formula & system & theory & remark & 300 K lattice thermal conductivity at a defect density of 1E17 cm-3 [W m⁻¹ K⁻¹] & κ_ph (T = 300 K, n_def = 1 × 10¹⁸ cm⁻³) [W m⁻¹ K⁻¹] & κ_L at 300 K with 1 × 10¹⁹ defects/cm³ [W m⁻¹ K⁻¹] & k_ph (300 K, defect conc. 1e20 cm⁻³) [W m⁻¹ K⁻¹] & phonon thermal conductivity at 300 K and a defect density of 1 × 10²¹ cm⁻³ [W m⁻¹ K⁻¹] \\
\hline
3C-SiC & Sc replacing Si (Sc_Si), -1 charge state, excluding phonon scattering by free carriers & HSE06 (partly with r2SCAN force constants) + T-matrix and Boltzmann transport & the same calculation in r2SCAN missed its lab check on dopants that give free carriers; the defect's scattering is probably a little low; may not be converged in the phonon mesh; from a small supercell, whose images affect the defect strongly & 539 & 523 & 438 & 263 & 117 \\